crystal, space group, system, theory, remark, result
AlGe3La2Pt4, No. 115, "neutral V(Pt) (site 3 of 3), 30-atom supercell", optB86b-vdW, -, density of states within about 0.4 eV of the Fermi level 0.585 states/eV per atom
Ir2LaScTi, No. 119, "(100) slab, slab thickness = 8.5 Å", vdW-DF, -, density of states within about 0.2 eV of the Fermi level 0.956 states/eV per atom
L21 Fe2GaTi, -, "neutral Ga(Ti), 32-atom supercell", PBEsol, doubtful, net spin moment of the cell 7.513 μB
HgP2, No. 33, "(100) slab, slab thickness = 14.7 Å", HISS, -, electron affinity 3.19 eV
Rh6ScZr5, No. 65, "(010) slab, slab thickness = 6.9 Å", HSEsol, doubtful: it includes the strain energy of another functional's geometry, surface energy 1.68 J/m²
Co5Ir, No. 189, "(10-10) slab, slab thickness = 3.8 Å", HSE06, "doubtful: the run may have ended in a false, metastable or unconverged electronic or spin state", work function 4.05 eV
Nb2Te, No. 12, -, HISS, -, computed band gap 0.00 eV
AgCu2TiS4, I-42m, "Cl substituting for S, 1 in 16", optPBE-vdW, -, density of states within about 0.4 eV of the Fermi level 0.602 states/eV per atom
ε-FeSi, P213, "(001) surface, 8.8 Å film", r²SCAN, -, surface energy 2.04 J/m²
CdMg4O6Zn, No. 6, -, PBEsol, -, shear modulus (Hill average) 91.06 GPa; Young's modulus (Hill average) 229.7 GPa; highest zone-centre vibration of the computed cell 591.4 cm⁻¹; energy of mixing from Mg2ZnO3 and Mg2CdO3 in the P2/m structure 1.399 meV/atom; Poisson's ratio (Hill average) 0.261; longitudinal speed of sound in a polycrystal 7.444 km/s
Ba5Bi2O2, C2/m, "(010) surface, 11.1 Å film", HISS, -, electron affinity 2.02 eV
AuGe2Zr2, No. 127, "Ti(Zr), 1/12 substitution", OFR2, doubtful: it includes the strain energy of another functional's geometry, substitution energy 0.67 eV